Computed values

crystal & space group & case & theory & remark & surface energy [J/m²] & experiment \\
\hline
Cd1 Pb1 S1 Se1 & #156 & (11-20) slab, 6.1 Å thin film & PET-MAD-S 1.6 (machine-learned potential) & - & 0.37 & - \\
WMo$_2$C$_3$ (tungsten molybdenum carbide) & #187 & (11-20) slab, 5.8 Å thin film & r2SCAN+SOC & doubtful: it includes the strain energy of another functional's geometry & 3.77 & - \\
Fe2 Ge1 S2 Se1 & #7 & (010) slab, 11.2 Å thin film & MACE-MPA-0 (machine-learned potential) & - & 0.93 & - \\
ordered W$_{0.5}$Mo$_{0.5}$GeSi & #65 & (100) slab, 4.7 Å thin film & PET-OMAD-S (machine-learned potential) & - & 1.88 & - \\
Ge1 Hg1 Sb2 & #160 & (11-20) slab, 6.7 Å thin film & DFT-LDA & - & 0.39 & - \\
HfMo$_2$Si$_6$ (hafnium molybdenum silicide) & #21 & (001) slab, 19.5 Å thin film & PET-OMAD-S (machine-learned potential) & - & 2.00 & - \\
intermetallic PdIr & #166 & (10-11) slab, 9.4 Å thin film & PET-OMAD-S (machine-learned potential) & - & 2.15 & - \\
InGaSb2 & Pmn21 & (100) surface, 6.7 Å film & DFT (PBEsol) & - & 0.50 & - \\
InGaS$_3$ (indium gallium sulfide) & #8 & (010) slab, 5.8 Å thin film & DFT (PBEsol) & doubtful: it includes the strain energy of another functional's geometry & 0.46 & - \\
anti-CdI2-type tantalum hemicarbide & - & (10-10) slab, 10.7 Å thin film & DFT (PBEsol) & - & 3.93 & - \\
Cu & Fm-3m & (311) surface, 14.0 Å film & r2SCAN meta-GGA & doubtful: it includes the strain energy of another functional's geometry & 1.85 & Cu (fcc, Fm-3m): mean surface energy 1.7 J/m² \\
titanium monosilicide & #65 & (100) slab, 9.1 Å thin film & PET-OMat-S (machine-learned potential) & - & 1.49 & - \\
TiNiGe & Pnma & (100) surface, 12.3 Å film & MACE-MPA-0+D3(BJ) (machine-learned potential) & - & 2.97 & - \\
stishovite (SiO2) & P42/mnm & (001) surface, 4.0 Å film & DFT-LDA & doubtful: it includes the strain energy of another functional's geometry & 3.47 & SiO2 (amorphous): mean surface energy 0.27 J/m² (surface enthalpy) \\
C54 titanium disilicide & - & (010) slab, 10.2 Å thin film & PET-OMat-S (machine-learned potential) & - & 1.86 & - \\
TiSi2-type titanium digermanide & - & (010) slab, 10.7 Å thin film & MACE-MPA-0 (machine-learned potential) & - & 1.36 & - \\